First-principles data

formula & theory & remark & energy of adsorption from the free atom (negative for stable adsorption) [eV] \\
\hline
single P adatom on bare CoSi2(111), ending in a Si-Co-Si trilayer & RPBE & not checked against measurements & -3.697 \\
single Hf adatom on a WS$_{2}$ monolayer & DFT-PBEsol & the same calculation in r2SCAN+rVV10 missed its lab check on metal adatoms; a closer site of lower spin may have been missed; the adatom is metastable, as it's lower once it enters or rearranges the surface; functionals disagree on its spin & -2.466 \\
Ag monomer on Mo(211) & DFT-PBEsol & the same calculation in r2SCAN+rVV10 missed its lab check on metal adatoms & -3.384 \\
isolated Re adatom on F-covered Si(111) (F bound 1:1 to the top-layer Si atoms) & DFT-PBEsol & the same calculation in r2SCAN+rVV10 missed its lab check on metal adatoms; the adatom is metastable, as it's lower once it enters or rearranges the surface; an idealized termination & -5.041 \\
Mg monomer on Pd(111) & r2SCAN+rVV10 & this method missed its lab check on metal adatoms; the slab's magnetism may be an artefact & -3.067 \\
a single Mg adatom on Au(111) & r2SCAN+rVV10 & this method missed its lab check on metal adatoms & -2.214 \\
Bi monomer on Al(111) & r2SCAN+rVV10 & this method missed its lab check on metal adatoms & -2.852 \\
a single Os adatom on Ir(111) & r2SCAN+rVV10 & this method missed its lab check on metal adatoms; functionals disagree on its spin & -5.766 \\
Ga monomer on W(110) & RPBE & the same calculation in r2SCAN+rVV10 missed its lab check on metal adatoms & -3.082 \\
a single Co adatom on Cu(110) under 1.5% of biaxial compression & DFT-PBEsol & the same calculation in r2SCAN+rVV10 missed its lab check on metal adatoms & -4.120 \\
lone Ir adatom on biaxially stretched single-layer MoS$_{2}$ (1.5% tensile strain) & rev-vdW-DF2 & the same calculation in r2SCAN+rVV10 missed its lab check on metal adatoms & -3.538 \\
Cl monomer on Ag(100) & r2SCAN+rVV10 & not checked against measurements & -3.465 \\
a single Al adatom on Rh(100) & r2SCAN+rVV10 & this method missed its lab check on metal adatoms; the program warned about an electronic state & -5.533 \\
Sn monomer on Ru(0001) & RPBE & the same calculation in r2SCAN+rVV10 missed its lab check on metal adatoms & -3.875 \\
isolated Bi atom adsorbed on the basal plane of single-layer 1T-PtSe$_{2}$ & r2SCAN+rVV10 & this method missed its lab check on metal adatoms & -0.622 \\
a single Sn adatom on bare ZrN(100) & rev-vdW-DF2 & the same calculation in r2SCAN+rVV10 missed its lab check on metal adatoms; the program warned about an electronic state & -3.557 \\
a single Nb adatom on Ti(0001) & DFT-PBEsol & the same calculation in r2SCAN+rVV10 missed its lab check on metal adatoms; the program warned about an electronic state; functionals disagree on its spin & -6.111 \\
Zr adatom on clean wz-ZnO(10-10), single-adatom limit & HSE06+D3(BJ)//r2SCAN+rVV10 & the same calculation in r2SCAN+rVV10 missed its lab check on metal adatoms; the adatom is metastable, as it's lower once it enters or rearranges the surface; the program warned about an electronic state & -4.964 \\
W monomer on Ta(110) with a quarter of the first-layer atoms replaced by Au & DFT-PBEsol & the same calculation in r2SCAN+rVV10 missed its lab check on metal adatoms; the added element's arrangement is assumed & -6.868 \\
a single Co adatom on Pt(111) under 3% of biaxial tension & RPBE & the same calculation in r2SCAN+rVV10 missed its lab check on metal adatoms; the program warned about an electronic state & -3.669 \\
isolated Ta atom adsorbed on the basal plane of single-layer 1T-HfS$_{2}$ & rev-vdW-DF2 & the same calculation in r2SCAN+rVV10 missed its lab check on metal adatoms & -5.473 \\
single hydrogen adatom on the bare NiSi(010) surface indexed in the Pnma setting with b as the smallest lattice parameter & RPBE & not checked against measurements; probably depends on the cell's size; the thin slab distorts; the surface is metastable, as it has a lower form & -2.719 \\
single Al adatom on clean InAs(110) & r2SCAN+rVV10 & this method missed its lab check on metal adatoms; a lower site may have been missed; the adatom is metastable, as it's lower once it enters or rearranges the surface & -2.358 \\
isolated H atom adsorbed on the basal plane of single-layer 1T-HfSe$_{2}$ & HSE06+D3(BJ)//r2SCAN+rVV10 & not checked against measurements; the program warned about an electronic state; may depend on the cell and k-mesh & -0.995 \\